{"formula": "boron nitride (BN)", "sg": "P-6m2", "case": "2D slab, 4 layers", "xc": "DFT-LDA", "cleavage energy [J/m^2]": 0.16}